Crystal & Symmetry & System & Functional & Density of states within about 0.2 eV of the Fermi level [states/eV per atom] & Energy relative to the unstrained cell [meV/atom] & Uniaxial stress, positive in tension [GPa] \\
\hline
MoTi & C2/m & +2.25% uniaxial strain along [001] & LDA & 1.336 & 3.360 & 3.583 \\